formula; symmetry; system; method; remark; substitution energy E_sub [eV]
NiAs-type AlP; P63/mmc; Ti substituting for Al, 1 in 18; DFT (PBEsol); -; -1.20
m-lanthanum niobate; -; Pb on the Nb site, 1 in 4; hybrid DFT (HSE06); doubtful: it includes the strain energy of another functional's geometry; 10.21
ScHfPd6; P4/mmm, tetragonal; Cd on the Pd site (next to 4 Hf and 8 Pd), 1 in 24; DFT (r2SCAN); doubtful; 0.81
BaCaLa2Rh; P2/m, monoclinic; Sc on the Ca site, 1 in 6; DFT (PBEsol); -; 0.25
Hf5Te4; I4/m, tetragonal; Ca on the Hf site (13-fold site), 1 in 15; DFT (PBEsol); -; 0.21
MgZnSn; Cmc21; In substituting for Zn, 1 in 8; hybrid DFT (HSE06); -; 0.42
skippenite (Bi2Se2Te); R-3m, rhombohedral; Zn on the Bi site, 1 in 14; DFT (LDA); doubtful: it includes the strain energy of another functional's geometry; 0.34
Sb2S2Se; C2/m, monoclinic; P on the S site (3-fold site), 1 in 12; HSE06+D3(BJ); doubtful: it includes the strain energy of another functional's geometry; 1.69
TaMo4Se10; P1, triclinic; vanadium on the Mo site (site 3 of 4), 1 in 8; BEEF-vdW; doubtful: it includes the strain energy of another functional's geometry; -0.04
ilmenite-type zinc metagermanate; -; Cu on the Ge site, 1 in 8; hybrid DFT (HSE06); doubtful: it includes the strain energy of another functional's geometry; 6.32
lanthanum yttrium oxide (LaYO3); P-6m2, hexagonal; As on the O site, 1 in 18; DFT (r2SCAN); -; 7.05
Zn3Mo2O9; P21/m, monoclinic; Te on the Mo site (site 2 of 2), 1 in 4; r²SCAN+rVV10; doubtful: it includes the strain energy of another functional's geometry; 5.12
YSc5InN7; Cm, monoclinic; C on the N site (site 3 of 7), 1 in 28; DFT (PBEsol); -; 3.86
Y5Zr3N8; R-3m, rhombohedral; Bi on the Zr site, 1 in 6; hybrid DFT (HSE06); -; 6.57
cubic perovskite BaNbO3; Pm-3m; Cs substituting for Ba, 1 in 8; hybrid DFT (HSE06); doubtful; 1.99
Ta4W3; R-3m, rhombohedral; Zr on the Ta site (next to 4 Ta and 4 W), 1 in 16; DFT (PBEsol); -; 0.71
W2MoVSe8; Pmm2; Nb substituting for W (site 2 of 2), 1 in 4; vdW-DF2; -; -1.02
Hf2Sn2S3Se5; P3m1; As substituting for Se (site 3 of 5), 1 in 15; DFT (r2SCAN); doubtful: it includes the strain energy of another functional's geometry; 2.40
BaSr2S3; Immm, orthorhombic; Sc on the Sr site, 1 in 10; DFT (r2SCAN); -; 1.82
stannite copper zinc germanium selenide; -; W on the Cu site, 1 in 8; hybrid DFT (HSE06); doubtful: it includes the strain energy of another functional's geometry; 4.18
γ-CuTi-type TiAg; -; In on the Ti site, 1 in 16; hybrid DFT (HSE06); -; 0.32
RaAgSF; P4/nmm, tetragonal; Hg on the Ag site, 1 in 8; hybrid DFT (HSE06); -; 1.18
Ti2Te3; R-3, rhombohedral; I on the Te site, 1 in 18; DFT (r2SCAN); -; 0.26
Al3NPAs; P1, triclinic; Si on the P site (site 2 of 2), 1 in 8; DFT (PBEsol); doubtful: it includes the strain energy of another functional's geometry; 2.07